DFT results

crystal; symmetry; functional; splitting of the top two valence bands [eV]
CaIn2S4; Imma, orthorhombic; r2SCAN meta-GGA; 0.21
RbSbTe2; R-3m, rhombohedral; r2SCAN+rVV10; 0.47